Simulation summary

Calculations on Ca3MnGa3Ge2 in P-62m with PBEsol yield a wavenumber of the lowest-lying optical phonon at the Brillouin zone centre (negative if imaginary) of 99.54 1/cm.